Task: estimate the ωB97M-V/SMD//B3LYP-D4 result for the fifth transition state in the aqueous cleavage of the Si-O bond of SiF3-OGe(OH)3 (a cluster model of SiGe's oxide) by HF (3 further explicit waters, etchant at 1 mol/L, associative path; at this point: Si-O breaks).
Answer: WBI(Si–O_leaving) 0.09, IAO net charge q(Si) of the central atom 2.03 e and partial charge on the leaving oxygen from intrinsic atomic orbital analysis -0.83 e

Q: What does ωB97M-V/SMD//B3LYP-D4 give for the intermediate in the aqueous cleavage of the Si-O bond of Si(OH)2-O in the ring Si(OH)2O(Si(OH)2O)3 (a cluster model of SiO2) by F⁻ (3 further explicit waters, etchant at 1 mol/L, associative path; at this point: adduct)?
A: The WBI(Si–O_leaving) is 0.64, the IAO net charge q(Si) of the central atom is 1.92 e, the partial charge on the leaving oxygen from intrinsic atomic orbital analysis is -1.02 e and the Si-F WBO (newly formed bond) is 0.47.

Task: estimate the ωB97M-V/SMD//B3LYP-D4 result for the second transition state in the aqueous cleavage of the Si-O bond of SiF3-OSiH3 (a cluster model of SiO2) by acid hydrolysis with H3O⁺ (3 further explicit waters, etchant at 1 mol/L, associative path; at this point: H transfer).
Answer: WBI(Si–O_leaving) 0.70, IAO net charge q(Si) of the central atom 2.03 e and partial charge on the leaving oxygen from intrinsic atomic orbital analysis -1.03 e

Q: What does ωB97M-V/SMD//B3LYP-D4 give for the first transition state in the aqueous cleavage of the Si-O bond of Si(OH)F2-OH by H3PO4 (3 further explicit waters, etchant at 1 mol/L, associative path; at this point: Si-O forms)?
A: The WBI(Si–O_leaving) is 0.81, the IAO net charge q(Si) of the central atom is 2.01 e, the partial charge on the leaving oxygen from intrinsic atomic orbital analysis is -0.92 e and the Wiberg bond index of the forming Si–O bond is 0.23.

Q: What does ωB97M-V/SMD//B3LYP-D4 give for the intermediate in the aqueous cleavage of the Si-O bond of Si(OSiH3)(OH)2-OSiH3 (a cluster model of SiO2) by water (helped by ethylenediamine) (3 further explicit waters, etchant at 1 mol/L, associative path; at this point: adduct)?
A: The WBI(Si–O_leaving) is 0.50, the IAO net charge q(Si) of the central atom is 1.84 e and the partial charge on the leaving oxygen from intrinsic atomic orbital analysis is -1.02 e.

Task: estimate the ωB97M-V/SMD//B3LYP-D4 result for the second transition state for Si–O bond breaking in SiO2 wet etching by aqueous F⁻ (cluster model Si(OH)3-OSiF3) (3 further explicit waters, etchant at 1 mol/L, associative path; at this point: Si-O breaks).
Answer: WBI(Si–O_leaving) 0.21, IAO net charge q(Si) of the central atom 1.95 e and partial charge on the leaving oxygen from intrinsic atomic orbital analysis -1.05 e

Task: estimate the ωB97M-V/SMD//B3LYP-D4 result for the first transition state for Si–O bond cleavage in Si(OH)3-OSi(OH)3 (SiO2 cluster model) by HCl in water (3 further explicit waters, etchant at 1 mol/L, its parts already together, associative path; at this point: Si-Cl forms and 2 H transfers).
Answer: WBI(Si–O_leaving) 0.46, IAO net charge q(Si) of the central atom 1.80 e, partial charge on the leaving oxygen from intrinsic atomic orbital analysis -0.89 e and Wiberg bond index of the forming Si–Cl bond 0.48

Task: estimate the ωB97M-V/SMD//B3LYP-D4 result for the second transition state in the aqueous cleavage of the Si-O bond of Si(CH2SiH3)(OH)2-OSiH3 (a cluster model of a low-k film or a silane's monolayer) by F⁻ (3 further explicit waters, etchant at 1 mol/L, associative path; at this point: Si-O breaks).
Answer: WBI(Si–O_leaving) 0.21, IAO net charge q(Si) of the central atom 1.84 e and partial charge on the leaving oxygen from intrinsic atomic orbital analysis -1.03 e

Q: What does ωB97M-V/SMD//B3LYP-D4 give for the fifth intermediate in the aqueous cleavage of the Si-O bond of SiF3-OSiH3 (a cluster model of SiO2) by water (helped by F⁻) (3 further explicit waters, etchant at 1 mol/L, associative path; at this point: adduct)?
A: The WBI(Si–O_leaving) is 0.39, the IAO net charge q(Si) of the central atom is 2.02 e and the partial charge on the leaving oxygen from intrinsic atomic orbital analysis is -0.86 e.

Task: estimate the ωB97M-V/SMD//B3LYP-D4 result for the third intermediate in the aqueous cleavage of the Si-O bond of SiF3-OH by OH⁻ (3 further explicit waters, etchant at 1 mol/L, associative path; at this point: adduct).
Answer: WBI(Si–O_leaving) 0.31, IAO net charge q(Si) of the central atom 1.94 e and partial charge on the leaving oxygen from intrinsic atomic orbital analysis -0.71 e

Q: What does ωB97M-V/SMD//B3LYP-D4 give for the intermediate in the aqueous cleavage of the Si-O bond of SiH(OSiH3)2-OSiH3 (a cluster model of hydrogen silsesquioxane) by H3PO4 (3 further explicit waters, etchant at 1 mol/L, associative path; at this point: adduct)?
A: The WBI(Si–O_leaving) is 0.67, the IAO net charge q(Si) of the central atom is 1.61 e and the partial charge on the leaving oxygen from intrinsic atomic orbital analysis is -1.00 e.

Q: What does ωB97M-V/SMD//B3LYP-D4 give for the first transition state in the aqueous cleavage of the Si-O bond of Si(OSiH3)2(OH)-OSiH3 (a cluster model of SiO2) by HF with H3O⁺ (3 further explicit waters, etchant at 1 mol/L, its parts already together, associative path; at this point: Si-F forms and H transfer)?
A: The WBI(Si–O_leaving) is 0.71, the IAO net charge q(Si) of the central atom is 1.90 e, the partial charge on the leaving oxygen from intrinsic atomic orbital analysis is -1.01 e and the Wiberg bond index of the forming Si–F bond is 0.26.

Q: What does ωB97M-V/SMD//B3LYP-D4 give for the first intermediate in the aqueous cleavage of the Si-O bond of Si(OH)3-OB(OH)2 (a cluster model of borosilicate glass) by water (helped by H3PO4) (3 further explicit waters, etchant at 1 mol/L, associative path; at this point: adduct)?
A: The WBI(Si–O_leaving) is 0.54, the IAO net charge q(Si) of the central atom is 1.89 e and the partial charge on the leaving oxygen from intrinsic atomic orbital analysis is -0.84 e.

Q: What does ωB97M-V/SMD//B3LYP-D4 give for the third transition state in the aqueous cleavage of the Si-O bond of SiH(OH)2-OSiH3 (a cluster model of hydrogen silsesquioxane) by water (helped by H3PO4) (3 further explicit waters, etchant at 1 mol/L, associative path; at this point: Si-O breaks and H transfer)?
A: The WBI(Si–O_leaving) is 0.40, the IAO net charge q(Si) of the central atom is 1.63 e and the partial charge on the leaving oxygen from intrinsic atomic orbital analysis is -0.94 e.

Q: What does ωB97M-V/SMD//B3LYP-D4 give for the second transition state in the aqueous cleavage of the Si-O bond of Si(OH)3-OAl(OH)2(H2O) (a cluster model of a silicate of Al) by water (helped by H3PO4) (3 further explicit waters, etchant at 1 mol/L, associative path; at this point: H transfer)?
A: The WBI(Si–O_leaving) is 0.56, the IAO net charge q(Si) of the central atom is 1.88 e and the partial charge on the leaving oxygen from intrinsic atomic orbital analysis is -0.96 e.

Task: estimate the ωB97M-V/SMD//B3LYP-D4 result for the second transition state in the aqueous cleavage of the Si-O bond of Si(OSiH3)2F-OSiH3 (a cluster model of SiO2) by HF with H3PO4 (3 further explicit waters, etchant at 1 mol/L, its parts already together, associative path; at this point: H transfer).
Answer: WBI(Si–O_leaving) 0.45, IAO net charge q(Si) of the central atom 1.96 e and partial charge on the leaving oxygen from intrinsic atomic orbital analysis -0.90 e